Within HSE06 on r2SCAN geometries, an O atom (bonded to 2 In and 1 Zn; to 3 In and 1 Zn without the defect; 2.08 Å from the defect) at interstitial H (charge -1; as a hydroxyl; nearest metals Ga at 2.4 Å, In at 2.4 Å, Zn at 2.5 Å, Zn at 2.7 Å and In at 3.1 Å) in a-In–Ga–Zn–O with cation ratio In:Ga:Zn = 2:2:1 (remark: such values missed their lab check; a learned potential made the glass; metals trap two of the electrons, and in HSE06 such forms are almost never as stable as charge +1; includes a lasting rearrangement of the glass) is found to have a NQCC C_Q for ¹⁷O of 4.17 MHz.

An O atom (bonded to 3 In and 1 Ga; 3.65 Å from the defect) at an O vacancy holding one H (charge +1; as H on metal; the missing O was bonded to 2 In and 2 Zn; nearest metals In at 2.0 Å, Zn at 2.2 Å, Zn at 2.2 Å, In at 2.6 Å and Zn at 3.2 Å) in InGaZnO$_{4}$ in the amorphous state was studied in HSE06 on r2SCAN geometries (remark: such values missed their lab check; a learned potential made the glass), where its NQCC C_Q for ¹⁷O equals -4.46 MHz.

Within LAK on r2SCAN geometries, an O atom (bonded to 2 In and 2 Zn; 2.42 Å from the defect) at an O vacancy holding two H (charge +2; as one H on metal and a hydroxyl; the missing O was bonded to 1 In and 3 Zn; nearest metals Zn at 1.8 Å, In at 2.0 Å, Zn at 2.4 Å, Zn at 2.4 Å and In at 3.6 Å) in a-In–Ga–Zn–O with cation ratio In:Ga:Zn = 5:1:6 (remark: such values missed their lab check; a learned potential made the glass; includes a lasting rearrangement of the glass) is found to have a NQCC C_Q for ¹⁷O of -2.97 MHz.

An O atom (bonded to 3 In and 1 Ga; 2.82 Å from the defect) at interstitial H (charge -1; as H on metal; nearest metals Zn at 1.8 Å, In at 1.8 Å, Zn at 3.0 Å, Ga at 3.0 Å and In at 3.0 Å) in a-In–Ga–Zn–O with cation ratio In:Ga:Zn = 2:1:2 was studied in HSE06 on r2SCAN geometries (remark: such values missed their lab check; a learned potential made the glass; usually not the lowest form at this charge; includes a lasting rearrangement of the glass), where its NQCC C_Q for ¹⁷O equals -2.75 MHz.

An O atom (bonded to 1 In and 2 Ga; 3.85 Å from the defect) at interstitial H (charge -1; as a hydroxyl; nearest metals In at 2.4 Å, In at 2.5 Å, Ga at 2.8 Å, In at 2.9 Å and In at 3.0 Å) in a-In-Ga-O (cation ratio In:Ga = 1:1) was studied in r2SCAN (remark: such values missed their lab check; a learned potential made the glass; it may ionize in a larger cell; metals trap two of the electrons, and in HSE06 such forms are almost never as stable as charge +1; includes a lasting rearrangement of the glass), where its NQCC C_Q for ¹⁷O equals 4.03 MHz and its quadrupolar asymmetry parameter η$_{Q}$ equals 0.23.

An O atom (bonded to 1 In and 3 Zn; 3.30 Å from the defect) at an O vacancy (charge +2; the missing O was bonded to 1 In, 1 Ga and 1 Zn; nearest metals Zn at 2.4 Å, In at 2.9 Å, Ga at 3.2 Å, Ga at 3.3 Å and Ga at 3.4 Å) in a-In–Ga–Zn–O with cation ratio In:Ga:Zn = 1:3:2 was studied in LAK on r2SCAN geometries (remark: such values missed their lab check; a learned potential made the glass), where its NQCC C_Q for ¹⁷O equals -1.93 MHz.

Within LAK on r2SCAN geometries, an O atom (bonded to 4 In; 3.38 Å from the defect) at interstitial H (charge -1; as a hydroxyl; nearest metals Zn at 2.5 Å, Zn at 2.6 Å, In at 2.7 Å, In at 2.9 Å and Zn at 2.9 Å) in a-In–Ga–Zn–O with cation ratio In:Ga:Zn = 2:1:3 (remark: such values missed their lab check; a learned potential made the glass; it may ionize in a larger cell; metals trap two of the electrons, and in HSE06 such forms are almost never as stable as charge +1; the sign means little, as η is near 1) is found to have a NQCC C_Q for ¹⁷O of 1.01 MHz.

An O atom (bonded to 2 In and 1 Ga; 2.63 Å from the defect) at interstitial H (charge -1; as H on metal; nearest metals Zn at 1.6 Å, In at 1.9 Å, Ga at 2.8 Å, In at 2.9 Å and In at 2.9 Å) in a-In–Ga–Zn–O with cation ratio In:Ga:Zn = 1:2:1 was studied in HSE06 on r2SCAN geometries (remark: such values missed their lab check; a learned potential made the glass; usually not the lowest form at this charge), where its NQCC C_Q for ¹⁷O equals 3.83 MHz.